Computed values

Q: What does ωB97M-V//ωB97X-D3(BJ) give for gaseous Co(MeCp)2 (name: bis(methylcyclopentadienyl)cobalt) (remark: not checked against measurements)?
A: The EA_v is 0.19 eV, the adiabatic electron affinity is 0.75 eV and the anion VDE is 0.85 eV.

Q: What does r2SCAN+rVV10 give for one Ti atom on suspended single-layer 1H-WSe$_2$ with two vertically aligned Se vacancies, one per face (at the highest point of the minimum-energy path through the sheet)?
A: The sheet deformation energy is 3.93 eV.

Q: What does RPBE give for Mo$_5$Si$_3$ [I4/mcm, #140] (remark: not checked against measurements)?
A: The energy of formation of a Schottky defect per formula unit in the dilute limit is 8.96 eV, the antisite pair formation energy (non-interacting defects) is 2.59 eV, the molybdenum vacancy-interstitial pair formation energy, defects far apart is 6.73 eV and the silicon vacancy-interstitial pair formation energy, defects far apart is 6.01 eV.

Task: estimate the HISS result for a •Si≡O_3 centre near the polar-face 4H-SiC/SiO$_2$ interface (4.6 Å into the a-SiO$_2$ from interface 1, (0001) Si face of 4H-SiC in contact with SiO$_2$) (remark: one site in one model; the same calculation in HSE06 missed its lab check).
Answer: effective Hubbard correlation energy U of the defect at charge 0 1.22 eV

Q: What does r2SCAN ΔSCF give for an In atom (neighbours O at 2.09, 2.10, 2.19 and 2.19 Å; H at 1.79 Å; nearest metal In at 3.25 Å; 1.79 Å from the defect) at an O vacancy holding one H (charge -1; as H on metal; the missing O was bonded to 3 In; nearest metals In at 1.7 Å, In at 1.9 Å, In at 2.4 Å, Ga at 3.4 Å and In at 3.4 Å) in amorphous InGaO_x (In/Ga = 1/1) (remark: not checked against measurements; a learned potential made the glass; metals trap two of the electrons, and in HSE06 such forms are almost never as stable as charge +1; without the cell's charged background, about 0.2 eV higher per unit of positive charge)?
A: The In 3d chemical shift in binding energy, referenced to the average of all In sites in the defect-free film is -0.74 eV.

Q: What does ωB97M-V//ωB97X-D3(BJ) give for the gas-phase ion-pair formation e⁻ + iBu → iPr⁺ + CH2⁻ + e⁻ (parent molecule: isobutyl radical) (remark: not checked against measurements)?
A: The thermodynamic threshold energy at 0 K is 10.68 eV.

Task: estimate the RPBE//rev-vdW-DF2 result for Cu(CF3C(O)CC(CF3)O)(cod) adsorbed on Cu(111) (cod: 1,5-cyclooctadiene) (remark: the same calculation in rev-vdW-DF2 missed its lab check; some starts fell apart, so it may be short-lived).
Answer: formation energy E$_f$ with respect to solid copper and gaseous CH$_4$, H$_2$O, HF and H$_2$ 22.79 eV

Q: What does CCSD(T)//ωB97X-D3(BJ) give for gaseous As2H4 (name: diarsane) (remark: not checked against measurements)?
A: The adiabatic electron affinity is 0.07 eV and the anion VDE is 0.67 eV.